Simulation summary

Mn6C2O (space group No. 136) by PBEsol => formation energy -0.22 eV atom⁻¹
Cr2ZrS4 (space group No. 12), spins alternating (010) planes by vdW-DF2 => calculated energy gap 0.00 eV